## reduced-density amorphous InGaZnO<sub>4</sub> (ρ = 5.24 g cm⁻³), O atom (bonded to 1 Ga and 3 Zn; 3.49 Å from the defect) at interstitial H (charge +1; as a hydroxyl; nearest metals Ga at 2.3 Å, Zn at 2.6 Å, In at 2.6 Å, Zn at 3.1 Å and Zn at 3.4 Å)
HSE06 on r²SCAN geometries results
remark: such values missed their lab check; a learned potential made the glass
C_Q (e²qQ/h) of ¹⁷O: 2.75 MHz